Calculated properties

Within r2SCAN, DyHoTm2N4 (P2/m) (remark: 4f levels left out) is found to have an energy above the convex hull of 5 meV/atom and a ρ of 10.65 g/cc. Within r2SCAN+rVV10, NpPb3Na2Se6 (C2/m, #12) is found to have a formation energy per atom of -1.11 eV/atom.